Compound	Case	Method	Remark	Result
nitrogen substituting for oxygen in amorphous InGaZnO₄ with a low density of 5.24 g/cm³	where the host O had bonds of 1.83 Å to Ga, 1.98 Å to Zn and 2.05 Å to In	HSE06 (relaxed in HSE06)	a learned potential made the glass; not checked against measurements, and a related check on crystals missed; one site in one model	donor ionization energy (1+/0) 1.95 eV; acceptor level (0/1-) below Ec 0.99 eV; transition level (1+/1-) above Ev 1.03 eV; donor level (1+/0) above Ev 0.54 eV; acceptor ionization energy (0/1-) 1.51 eV
substitutional Ni on the N site (Ni_N) in freestanding monolayer h-BN	-	HSE06 hybrid DFT	the conduction band edge is a weakly bound state; such values missed their lab check	donor ionization energy (1+/0) 3.48 eV; acceptor level (0/1-) below Ec 0.73 eV
Cl_O in amorphous In-Ga-Zn-O (In:Ga:Zn = 2:1:2)	O site, original bond lengths 2.01 Å (Zn) and 2.08, 2.19, 2.24 Å (In)	DD-PBE0	a learned potential made the glass; not checked against measurements; one site in one model; the ion has left its site, so it's more like an interstitial near a neutral vacancy	transition level (1+/1-) below Ec -0.12 eV
F_O in amorphous In-Ga-Zn-O (In:Ga:Zn = 1:1:4)	4-fold O site, pre-defect distances 1.97/1.97 Å to Zn and 2.08/2.48 Å to In	DD-PBE0	a learned potential made the glass; not checked against measurements; one site in one model	transition level (1+/1-) below Ec -0.53 eV